Computed values

HSE06-D3(BJ)//r²SCAN+rVV10 gives the reaction Si2Cl6 → SiCl3* + SiCl3* (dissociative adsorption; SiCl3 = trichlorosilyl) on bare surface of amorphous InGaZnO$_{4}$ (slab area 1.16 nm² per cell) (remark: not checked against measurements; one patch of a glass that a learned potential made) an adsorption energy E$_{ads}$ of the reactant (negative = exothermic) of -2.10 eV, a reaction energy ΔE (separated reactants → product) of -2.95 eV and a ΔE$_{r}$ (separated reactants → product) at the best site found of -3.54 eV.